In3SbPAs (P3m1) by LDA (remark: doubtful: the cell and its end members may not have kept one structure) → excess enthalpy over a mechanical mixture of P3m1 In3P2As and P3m1 In3Sb2As 24.59 meV per atom